Computed values

DFT (PBE) predicts that B1 Ga2 P3 (P3m1, No. 156) has a volume of 18 Å³ per atom.

DFT (PBEsol) gives spinel zinc indate a volume of 13 Å³ per atom.

r2SCAN meta-GGA gives rocksalt hafnium(IV) carbide a volume of 13 Å³ per atom.

TPSS predicts that ordered Sn0.25Si0.75 (P-4m2, No. 115) has a volume of 24 Å³ per atom.